Calculated properties

Calculations on orthorhombic Sc6Fe2Cd (Immm) with r²SCAN yield a net magnetic moment μ of 0.1 μ_B/atom.